DFT results

| Formula | Symmetry | Functional | Orbital moment of the most magnetic atom in r2SCAN [μB] |
|---|---|---|---|
| MnCoRhGa | #216 | r2SCAN with spin-orbit coupling in second variation | 0.015 |
| TlFeF4 | #127 | r2SCAN with spin-orbit coupling in second variation | 0.009 |
| potassium tetrafluoroferrate(III) | #187 | r2SCAN with spin-orbit coupling in second variation | 0.010 |
| FeCoP | #62 | r2SCAN with spin-orbit coupling in second variation | 0.036 |